Simulation summary

With r²SCAN+rVV10, we obtain for the reaction MoCl5 → MoCl4* + Cl* at a full inhibitor layer of butylphosphonic acid (bound by BuPO3H2 → PC4H10O3* + ½ H2; 5.7 per nm²) on bare ruthenium(0001) (slab cell with a surface area of 1.57 nm²) (remark: not checked against measurements; from a constrained structure, not a true saddle; the inhibitors move aside, over an unknown barrier; the reference layer relaxed to a lower form) a transition-state energy (relative to the separated reactants) of 3.70 eV and a shift of the transition-state energy by the inhibitor (inhibited less uninhibited surface, each at its best site) of 9.52 eV.
With r²SCAN on r²SCAN+rVV10 geometries, we obtain for the reaction Si-Si + NH3 → Si-NH2 + H-Si of one molecule with one Si-Si bond in a-SiC:H (42 at.% H, Si40C44H60) (attack on one representative Si center with 1 H, 1 C and 2 Si neighbors, breaking its 2.33 Å bond to Si with 3 C and 1 Si neighbors at 99°, 103° and 114° to that bond) (remark: barely checked against measurements; the glass is a bond-switching model; probably about 0.2 eV too low, to judge by coupled cluster on molecules) a transition-state energy (relative to the free gas and the empty glass) of 3.04 eV.
Calculations on the reaction O-[C4H12NSi]* + MoF6 → O-MoF5* + [C4H12NSi]F at a full inhibitor layer of bis(dimethylamino)dimethylsilane (bound by SiMe2(NMe2)2 + H* → SiC4H12N* + C2H7N; 1.8 per nm²), less one molecule per cell, on a-Al2O3 (7.2 OH/nm²) (slab cell with a surface area of 1.11 nm²) with optB88-vdW//r²SCAN+rVV10 (remark: not checked against measurements; from a constrained structure, not a true saddle; one patch of a glass that a learned potential made; the slab has a lower form) yield a transition-state energy (relative to the separated reactants) of -0.05 eV and an activation barrier (from the adsorbed state) of 1.05 eV.
With optB88-vdW//r²SCAN+rVV10, we obtain for the reaction HfCp(NMe2)3 → C11H22HfN3* + H* (by C-H scission; HfCp(NMe2)3 = (cyclopentadienyl)tris(dimethylamido)hafnium) at a full inhibitor layer of trichloro(propyl)silane (bound by Si(nPr)Cl3 → SiC3H7* + 3 Cl*; 1.3 per nm²), less one molecule per cell, on bare tungsten(110) (slab cell with a surface area of 1.48 nm²) (remark: not checked against measurements; an unconfirmed saddle; the inhibitors move aside, over an unknown barrier) a transition-state energy (relative to the separated reactants) of -2.36 eV, an activation barrier (from the adsorbed state) of 0.35 eV and a shift of the transition-state energy by the inhibitor (inhibited less uninhibited surface, each at its best site) of 0.16 eV.
Calculations on the reaction C-H* + RuO4 → C-(RuO4·H)* at a full inhibitor layer of 1,3-dimethylimidazol-2-ylidene (bound by IMe + H* → C5H9N2*; 0.7 per nm²) on methylated a-SiO2 slab modeling SiOCH, bearing 2.8 Si-CH3 groups and 1.4 OH groups per nm² (slab cell with a surface area of 1.45 nm²) with optB88-vdW//r²SCAN+rVV10 (remark: not checked against measurements; an unconfirmed saddle; one patch of a glass that a learned potential made; the slab may have a lower form) yield a transition-state energy (relative to the separated reactants) of 0.67 eV, an activation barrier (from the adsorbed state) of 1.20 eV and a shift of the transition-state energy by the inhibitor (inhibited less uninhibited surface, each at its best site) of -0.01 eV.
Calculations on the reaction CoCp2 → C10H9Co* + H* (by C-H scission; CoCp2 = bis(cyclopentadienyl)cobalt) at a full inhibitor layer of acetylacetone (enol) (bound by Hacac → C5H7O2* + ½ H2; 2.7 per nm²), less one molecule per cell, on bare copper(111) (slab cell with a surface area of 1.48 nm²) with rev-vdW-DF2//r²SCAN+rVV10 (remark: not checked against measurements; the inhibitors move aside, over an unknown barrier) yield a transition-state energy (relative to the separated reactants) of 0.22 eV, an activation barrier (from the adsorbed state) of 1.26 eV, a shift of the transition-state energy by the inhibitor (inhibited less uninhibited surface, each at its best site) of 0.22 eV and a reaction energy (from the separated reactants to the adsorbed products) of -0.62 eV.
Calculations on the reaction Ru(tmm)(CO)3 → C7H5O3Ru* + H* (by C-H scission; Ru(tmm)(CO)3 = tricarbonyl(trimethylenemethane)ruthenium) at a full inhibitor layer of (dimethylamino)trimethylsilane (bound by SiMe3(NMe2) → SiC5H14N* + ½ H2; 2.0 per nm²) on bare Co(0001) (1.47 nm² cell) with r²SCAN+rVV10 (remark: not checked against measurements; the inhibitors move aside, over an unknown barrier; the top may be a constrained point on the way into the layer) yield a transition-state energy (relative to the separated reactants) of -0.12 eV and a shift of the transition-state energy by the inhibitor (inhibited less uninhibited surface, each at its best site) of 2.27 eV.
With HSE06-D3(BJ)//r²SCAN+rVV10, we obtain for the reaction [I]* + HfCl4 → Cl* + [I]HfCl3* at a full inhibitor layer of iodoethane (bound by EtI → C2H5* + I*; 1.7 per nm²), less one molecule per cell, on a-HfO2 (6.7 OH/nm²) (slab cell with a surface area of 1.19 nm²) (remark: not checked against measurements; one patch of a glass that a learned potential made) a transition-state energy (relative to the separated reactants) of -0.48 eV, an activation barrier (from the adsorbed state) of 2.24 eV and a reaction energy (from the separated reactants to the separated products) of 0.25 eV.
Calculations on the reaction Mo(cht)(CO)3 → Mo(cht)(CO)2* + CO* (Mo(cht)(CO)3 = tricarbonyl(cycloheptatriene)molybdenum) at a full inhibitor layer of (dimethylamino)trimethylsilane (bound by SiMe3(NMe2) → SiC5H14N* + ½ H2; 2.0 per nm²), less one molecule per cell, on bare molybdenum(110) (slab cell with a surface area of 1.54 nm²) with r²SCAN+rVV10 (remark: not checked against measurements; from a constrained structure, not a true saddle) yield a transition-state energy (relative to the separated reactants) of -5.80 eV, an activation barrier (from the adsorbed state) of 0.01 eV and a shift of the transition-state energy by the inhibitor (inhibited less uninhibited surface, each at its best site) of -0.20 eV.
With optB88-vdW//r²SCAN+rVV10, we obtain for the reaction [C4H10O3P]H* + Hf(NMe2)4 → [C4H10O3P]Hf(NMe2)3* + HNMe2 (Hf(NMe2)4 = tetrakis(dimethylamido)hafnium) at a full inhibitor layer of butylphosphonic acid (bound by BuPO3H2 + OH* → PC4H10O3* + H2O; 4.5 per nm²), less one molecule per cell, on hydroxylated monoclinic ZrO2(-111), with 4.5 bridging OH per nm² (1.33 nm² cell) (remark: not checked against measurements; the reference layer relaxed to a lower form; the top may be a constrained point on the way into the layer) a transition-state energy (relative to the separated reactants) of -1.04 eV.
With r²SCAN+rVV10, we obtain for the reaction [C5H7O2]* + Ti(NMe2)4 → NMe2* + [C5H7O2]Ti(NMe2)3 (Ti(NMe2)4 = tetrakis(dimethylamido)titanium) at a full inhibitor layer of acetylacetone (enol) (bound by Hacac + NH2* → C5H7O2* + NH3; 3.4 per nm²) on amorphous Si3N4 with 4.3 NH2 and 4.3 NH per nm² (1.16 nm² cell) (remark: not checked against measurements; from a constrained structure, not a true saddle; its edge-sharing tetrahedra may be unusually reactive; one patch of a glass that a learned potential made; the slab has a lower form) a transition-state energy (relative to the separated reactants) of 4.60 eV and an activation barrier (from the adsorbed state) of 5.34 eV.
With r²SCAN+rVV10, we obtain for the reaction Si-O + NH3 → Si-NH2 + H-O of one molecule with one Si-O bond in fluorinated silica glass (SiOF) at 7 at.% F (simulated as Si36F8O68) (site selected as typical, Si–O distance 1.62 Å, first shell of 4 O for the attacked Si and 2 Si for the leaving O, Si–O–Si = 150°) (remark: barely checked against measurements; the glass is a bond-switching model; probably about 0.2 eV too low, to judge by coupled cluster on molecules) a transition-state energy (relative to the free gas and the empty glass) of 1.46 eV and an activation barrier (from the molecule's lowest state beside the bond) of 1.87 eV.
With r²SCAN+rVV10, we obtain for the reaction Mo(NtBu)2(NMe2)2 → Mo(NtBu)2(NMe2)* + NMe2* (Mo(NtBu)2(NMe2)2 = bis(tert-butylimido)bis(dimethylamido)molybdenum) at a full inhibitor layer of acetylacetone (enol) (bound by Hacac → C5H7O2* + ½ H2; 3.4 per nm²) on TiN (100), bare (slab cell with a surface area of 1.78 nm²) (remark: not checked against measurements; from a constrained structure, not a true saddle) a transition-state energy (relative to the separated reactants) of 3.28 eV and a shift of the transition-state energy by the inhibitor (inhibited less uninhibited surface, each at its best site) of 6.30 eV.
Calculations on the reaction O-H* + MoO2Cl2 → O-MoOCl2(OH)* at a full inhibitor layer of acetic acid (bound by AcOH + OH* → C2H3O2* + H2O; 3.9 per nm²), less one molecule per cell, on a-Ta2O5 (4.7 OH/nm²) (slab cell with a surface area of 1.27 nm²) with ωB97M-V//r²SCAN+rVV10 (remark: not checked against measurements; from a constrained structure, not a true saddle; one patch of a glass that a learned potential made; the slab has a lower form) yield a transition-state energy (relative to the separated reactants) of -0.08 eV, an activation barrier (from the adsorbed state) of 1.73 eV and a shift of the transition-state energy by the inhibitor (inhibited less uninhibited surface, each at its best site) of 1.28 eV.
With rev-vdW-DF2 on r²SCAN+rVV10 geometries, we obtain for the reaction Si-O + H2 → Si-H + H-O of one molecule with one Si-O bond in SiOCN (amorphous, 11 at% H, model formula Si40O40N18C10H14) (averaged over 3 representative bonds) (remark: barely checked against measurements; the glass is a bond-switching model; probably about 0.2 eV too low, to judge by coupled cluster on molecules; at some sites the attacked bond doesn't fully break) a transition-state energy (relative to the free gas and the empty glass) of 2.75 eV and an activation barrier (from the molecule's lowest state beside the bond) of 2.73 eV.
With optB88-vdW//r²SCAN+rVV10, we obtain for the reaction O-H* + Ru(tmm)(CO)3 → O-Ru(CO)3(tmm·H)* (Ru(tmm)(CO)3 = tricarbonyl(trimethylenemethane)ruthenium) at a full inhibitor layer of acetic acid (bound by AcOH + OH* → C2H3O2* + H2O; 4.1 per nm²), less one molecule per cell, on amorphous TiO2 with 4.1 OH per nm² (1.46 nm² cell) (remark: not checked against measurements; one patch of a glass that a learned potential made) a transition-state energy (relative to the separated reactants) of 0.08 eV, an activation barrier (from the adsorbed state) of 1.05 eV, a shift of the transition-state energy by the inhibitor (inhibited less uninhibited surface, each at its best site) of -0.02 eV and a reaction energy (from the separated reactants to the adsorbed products) of -1.20 eV.
With r²SCAN on r²SCAN+rVV10 geometries, we obtain for the reaction Si-O + H2O → Si-OH + H-O of one molecule with one Si-O bond in glassy ZrSiO4 (lowest among the bonds of this kind examined) (remark: barely checked against measurements; a learned potential made the glass; probably about 0.2 eV too low, to judge by coupled cluster on molecules; the search is unsure in glasses with a metal) a transition-state energy (relative to the free gas and the empty glass) of 0.18 eV.
Calculations on the reaction Si-O + HBr → Si-Br + H-O of one molecule with one Si-O bond in amorphous organosilica (SiCOH) with a quarter of its siloxane linkages replaced by Si-CH2-Si (represented by Si32C16O48H32) (averaged over 3 representative bonds) with rev-vdW-DF2 on r²SCAN+rVV10 geometries (remark: barely checked against measurements; the glass is a bond-switching model; probably about 0.2 eV too low, to judge by coupled cluster on molecules; at some sites the attacked bond doesn't fully break) yield a transition-state energy (relative to the free gas and the empty glass) of 1.52 eV and an activation barrier (from the molecule's lowest state beside the bond) of 1.40 eV.
Calculations on the reaction [C6H6N]* + MoO2Cl2 → Cl* + [C6H6N]MoO2Cl at a full inhibitor layer of aniline (bound by aniline + OH* → C6H6N* + H2O; 4.3 per nm²) on a-InGaZnO4 (6.9 OH/nm²) (slab cell with a surface area of 1.16 nm²) with HSE06-D3(BJ)//r²SCAN+rVV10 (remark: not checked against measurements; from a constrained structure, not a true saddle; one patch of a glass that a learned potential made; the slab has a lower form) yield a transition-state energy (relative to the separated reactants) of 0.08 eV and an activation barrier (from the adsorbed state) of 0.81 eV.